Task: estimate the LDA on r2SCAN+rVV10 geometries result for a freestanding (100)-oriented rutile SnO2 (P42/mnm) film 6 cation layers thick ((2×1) surface cell, 1 extra O in peroxide form per face per 30 Å²) (remark: not checked against measurements).
Answer: surface energy σ (mean of both faces, relative to the crystal and free O2 at 0 K) 1.99 J/m^2, energy with respect to bulk rutile (P42/mnm) and gas-phase O2 at 0 K 628.6 meV per cation, peroxide formation energy per added O, referenced to the clean slab and O2 (negative = exothermic) 0.856 eV and unsigned vacuum potential jump ΔV_vac between opposite faces 0.02 eV

Task: estimate the PBE0-D3(BJ)/SMD//B3LYP-D4 result for water-induced Si–O bond scission in aqueous SiF3-OSiH3 (a molecular model of SiO2) (in water alone, 1 additional explicit solvent water, associative mechanism) (remark: this method missed its lab check).
Answer: complexation free energy at 25 °C (reactant complex minus separated reactants) 20.3 kJ/mol, ΔG for forming the first intermediate, an adduct, from the separate reactants at 25 °C 16.5 kJ/mol, ΔG(TS2, 2 H transfers) vs. separated reactants at 25 °C 52.2 kJ/mol, Gibbs energy ΔG of the 2nd intermediate (addition complex) relative to the infinitely separated reactants at 25 °C 29.8 kJ/mol, ΔG(TS3, Si–O cleavage) vs. separated reactants at 25 °C 33.8 kJ/mol and free energy of the product complex with respect to the isolated reactants at 25 °C 19.1 kJ/mol

Task: estimate the r2SCAN meta-GGA result for the recoil ejection of HfCl from the surface of aminated monoclinic HfO2(001), with 3.8 bridging NH2 and 3.8 bridging OH per nm², then modified (added HCl: 1.9 per nm²) (HfCl kicked as a unit along the outward surface normal, shared ligands included, bound by 6 Hf-O and 1 Cl-Hf bonds, Hf 3.18 Å below the topmost atom, 1.06 nm² supercell, T = 0 K).
Answer: mean Bader charge on the bonded O neighbors before the kick -1.31 e

Task: estimate the RPBE on rescaled r2SCAN geometries result for a free-standing (100) nanofilm (thickness 1.68 nm) of orthorhombic PdSi (palladium monosilicide) (space group Pnma, #62) (24 atomic layers, Si termination top and bottom, bulk-truncated d_12(Si–Pd) = 0.97 Å) (remark: not checked against measurements).
Answer: energy per atom relative to the bulk crystal at 0 K 0.146 eV per atom and (E − E_bulk)/A at 0 K (A the nominal surface area) 1.29 J/m^2

Task: estimate the HSE06 hybrid DFT result for Mn_Zr in monoclinic zirconia (space group P21/c, #14) (charge 0, spin 3/2, about C1 symmetry, nucleus: O with 1 Mn at 1.85 Å and 2 Zr at 2.10 Å, 1.85 Å from the atom with the most spin).
Answer: isotropic ¹⁷O hyperfine constant A_iso 0.81 MHz, anisotropic part b of the ¹⁷O hyperfine interaction (A∥ = a_iso + 2b) 6.27 MHz, ¹⁷O quadrupole coupling constant -5.42 MHz, asymmetry parameter of the electric-field-gradient (EFG) tensor 0.36, local spin population from Voronoi analysis -0.049 electrons and s-orbital spin population in the atom's PAW sphere -0.001 electrons

Q: What does RPBE//rev-vdW-DF2 give for Al(CH3)ClI/D0_23-ZrAl3(110) (Al-terminated) (remark: the same calculation in rev-vdW-DF2 missed its lab check; some starts fell apart, so it may be short-lived)?
A: The energy of adsorption (negative = exothermic) is -1.13 eV and the E_form (ref. Al(s), CH4(g), HCl(g), HI(g), H2(g)) is -2.45 eV.

Task: estimate the ωB97M-V/SMD//B3LYP-D4 result for the aqueous cleavage of the Si-O bond of SiF3-OSiH3 (a cluster model of SiO2) by OH⁻ (4 further explicit waters, etchant at 1 mol/L, associative path) (remark: this method missed its lab check).
Answer: ΔG‡ component at 25 °C from the electronic energy in vacuum 100.2 kJ/mol, solvation contribution to the Gibbs free energy of activation (implicit solvent, 25 °C) -41.6 kJ/mol, ΔZPE‡ at 25 °C -1.5 kJ/mol, thermal enthalpy term in the activation free energy at 25 °C -6.3 kJ/mol and entropic contribution (−TΔS‡) to the Gibbs free energy of activation at 25 °C 15.0 kJ/mol

Q: What does r2SCAN+rVV10 give for a shorted FeCAP made of (001)-oriented Pca21 Hf0.5Zr0.5O2 and (111)-oriented, titanium-terminated TiN electrodes (8 cation planes thick, ordered alloy, rock-salt TiN strained to fit the film, abrupt single-domain model, polarization counted from cubic fluorite, with 1/2 O added and 1/2 H added for each outermost cation at its top interface, polarized toward the top interface, at the interface that the polarization points toward) (remark: not checked against measurements; the film reconstructed here)?
A: The film–electrode spacing, measured from the outermost cations to the first electrode plane is 2.71 Å, the buckling of the interfacial electrode plane is 0.21 Å, the Q_Bader/A of the electrode's nearer half is 9.10 e/nm², the mean Bader charge q_Bader of the film's outermost H is -0.59 e, the mean Bader charge q_Bader of the film's outermost O is -1.40 e and the height of the film's outermost H atom relative to its last cation plane is 0.54 Å.

Task: estimate the HISS result for the (In_Si + Te_Si) complex in Si (silicon) (overall spin moment 0 μB when the defect charge is +1, 1 μB when it is 0) (remark: depends on the cell's size).
Answer: ΔQ in the one-dimensional configuration coordinate diagram (+1/0) 1.11 amu^½ Å and peak atomic displacement for the +1/0 charge-state pair 0.06 Å

Q: What does DD-r2SCAN give for Co_Y in cubic yttrium oxide (lowest-energy structure taken separately for each charge) (remark: not checked against measurements)?
A: The (-/0) thermodynamic transition level above the valence band edge is 2.76 eV, the pressure coefficient of ε(0/-1) − E_V is 45 meV/GPa and the pressure derivative of the (0/-1) level depth below the conduction-band minimum is -15 meV/GPa.

Task: estimate the rev-vdW-DF2 + harmonic transition-state theory result for outward migration of oxygen at the Si/Ti-terminated (0001) surface of Ti5Si3 (10.4 O/nm² adlayer (5/cell), weakest-bound atom, 2.15–4.3 Å deep → subsurface ≤ 2.15 Å deep, most stable site of each range, rest on the surface) (remark: not checked against measurements).
Answer: log10 of the rate coefficient in 1/s at 200 °C -15.9, log10 of the rate coefficient in 1/s at 300 °C -10.9 and log10 of the rate coefficient in 1/s at 400 °C -7.3

Task: estimate the r2SCAN+rVV10 result for the band of the C-C stretch of CH bonded to two C and Ru (mixed with the bend of CH bonded to two C and Ru; the lower in wavenumber of 2 such; 2 modes per cell) at the reacting site after the step O-H* + Ru(EtCp)2 → O-Ru(EtCp)* + EtCpH on hydroxylated (0001) surface of α-Al2O3 at a bridging OH coverage of 15.3 nm⁻² (simulation cell of 1.4 nm²) (remark: such values missed their lab check in r2SCAN+rVV10; the product may have lower forms).
Answer: min. harmonic freq. in the band 1371 cm^-1 and maximum harmonic wavenumber among the band's modes 1403 cm^-1